Simulation summary

At the r²SCAN level, SrMg12 [No. 139] shows a cell volume per atom of 24.9 A^3/atom.